Simulation summary

crystal & space group & case & functional & remark & result \\
\hline
zinc blende boron phosphide & - & substitutional Sb impurity at the B site (Sb$_{B}$) & G0W0 from r²SCAN + r²SCAN relaxation energies & an unsure finite-size correction; not converged with the cell's size; not checked against measurements & E(+/2+) - E$_{VBM}$ 1.16 eV \\
coplanar S vacancy pair on neighbouring sites in free-standing 1T-ZrS$_2$ monolayer & - & - & DFT-HSE06 & a shallow level, mostly set by the cell's size; depends on the cell's size; an unsure charge correction; such values missed their lab check & E(+/2+) - E$_{VBM}$ 1.48 eV; E$_{CBM}$ - E(+/2+) 0.57 eV; (+2/+1) charge transition level relative to the vacuum level -5.63 eV \\
HfZrO4 & Cmmm & Y on Zr's site & DD-RSH-CAM & a lower state may be missing; this method missed its lab check & E(−/0) - E$_{VBM}$ 1.31 eV; E$_{CBM}$ - E(−/0) 5.15 eV \\
zinc-blende GeSi & F-43m & interstitial Co & r²SCAN with HSE06 band edges & a lower state may be missing; less sure for a partly filled d or f shell; a charge may not be stable & E(0/+) - E$_{VBM}$ 0.79 eV; E$_{CBM}$ - E(0/+) 0.30 eV; E(−/0) - E$_{VBM}$ 1.01 eV; E$_{CBM}$ - E(−/0) 0.08 eV \\
gallium phosphide & - & substitutional H impurity at the P site (H$_{P}$) & DD-RSH-CAM & a charge may not be stable & E(−/0) - E$_{VBM}$ 1.59 eV; E$_{CBM}$ - E(−/0) 0.72 eV; E(2−/−) - E$_{VBM}$ 1.80 eV; E$_{CBM}$ - E(2−/−) 0.51 eV \\
Al7BN8 & Cm & C on N's site, an ordered alloy, on the 2a site with 1 B + 3 Al neighbours at a mean 1.83 Å & DFT-HSE06 & the host's gap may be too narrow; not checked against measurements & E(2+/3+) - E$_{VBM}$ 0.69 eV; E$_{CBM}$ - E(2+/3+) 4.37 eV; E(+/2+) - E$_{VBM}$ 1.16 eV; E$_{CBM}$ - E(+/2+) 3.89 eV \\
α-calcium fluoride & - & substitutional As impurity at the Ca site (As$_{Ca}$) & G0W0 from r²SCAN + r²SCAN relaxation energies & an unsure finite-size correction; the host's gap may be too narrow; not converged with the cell's size; not checked against measurements & E(+/3+) - E$_{VBM}$ 3.26 eV; E(4−/3−) - E$_{VBM}$ 9.57 eV \\
PZT 50/50 & R3m, no. 160 & Ta interstitial defect (Ta$_{i}$) & G0W0 from r²SCAN + r²SCAN relaxation energies & a lower state may be missing; the guest may have taken a host atom's site; spin-orbit coupling matters here, and is left out; less sure for a partly filled d or f shell; an unsure finite-size correction; the host's gap is unsure; not converged with the cell's size; not checked against measurements & E(4+/5+) - E$_{VBM}$ 2.69 eV \\
GeSi3 & P-4m2 & Cu on Ge's site, an ordered alloy & DFT-HSE06 & less sure for a partly filled d or f shell; this method missed its lab check & E(−/0) - E$_{VBM}$ 0.41 eV; E$_{CBM}$ - E(−/0) 0.52 eV \\
β-gallium oxide & - & substitutional C impurity at the O site (C$_{O}$), at the O site with 3 Ga neighbors (average distance 1.91 Å), spin moment 1 μB in the +3 charge state and 0 μB in the +2 charge state, with the +2 charge state in a metastable structure & HISS & it has rearranged away from the named sites; one charge is never the lowest (negative U); this method missed its lab check & E(2+/3+) - E$_{VBM}$ 3.22 eV; E$_{CBM}$ - E(2+/3+) 2.17 eV \\
2H-WS2 & P63/mmc & Fe on W's site & r²SCAN+rVV10 with HSE06 band edges & less sure for a partly filled d or f shell; a charge may not be stable; this method missed its lab check & E(0/+) - E$_{VBM}$ 0.10 eV; E$_{CBM}$ - E(0/+) 1.48 eV; E(2−/−) - E$_{VBM}$ 1.35 eV; E$_{CBM}$ - E(2−/−) 0.23 eV; E(3−/2−) - E$_{VBM}$ 1.54 eV; E$_{CBM}$ - E(3−/2−) 0.04 eV \\
zinc blende ZnS & - & S vacancy (V$_{S}$), lowest-energy configuration for each charge state & DFT-HSE06 & not checked against measurements & E(−/0) - E$_{VBM}$ 3.15 eV; pressure coefficient of the energy separation from the VBM up to the (0/-1) level -30 meV/GPa; shift per unit pressure of the (0/-1) trap depth measured from the conduction band edge, E$_C$ − E$_T$ 93 meV/GPa \\
indium arsenide & - & substitutional Nb impurity at the In site (Nb$_{In}$) & DD-RSH-CAM & spin-orbit coupling matters here, and is left out; less sure for a partly filled d or f shell; this method missed its lab check & E(0/+) - E$_{VBM}$ 0.33 eV; E$_{CBM}$ - E(0/+) 0.21 eV \\
diamond cubic Si & Fd-3m & interstitial Au, net spin 0 μB at charge +1 and 1 μB at charge 0 & DFT-HSE06 & one charge is never the lowest (negative U) & E(0/+) - E$_{VBM}$ 0.96 eV; E$_{CBM}$ - E(0/+) 0.18 eV \\
α-alumina & - & substitutional Pt impurity at the Al site (Pt$_{Al}$) & G0W0 from r²SCAN + r²SCAN relaxation energies & spin-orbit coupling matters here, and is left out; less sure for a partly filled d or f shell; the carriers may be the host's own; a charge may not be stable; the host's gap may be too narrow; not converged with the cell's size; not checked against measurements & E(+/2+) - E$_{VBM}$ 0.61 eV \\
vanadium on Mo's site beside O on S's site in free-standing monolayer 2H-MoS2 & - & - & rev-vdW-DF2 & such values missed their lab check & E(0/+) - E$_{VBM}$ -0.24 eV; E$_{CBM}$ - E(0/+) 1.96 eV; (+1/0) charge transition level relative to the vacuum level -6.40 eV; E(−/0) - E$_{VBM}$ 0.64 eV; E$_{CBM}$ - E(−/0) 1.09 eV; (0/-1) charge transition level relative to the vacuum level -5.52 eV \\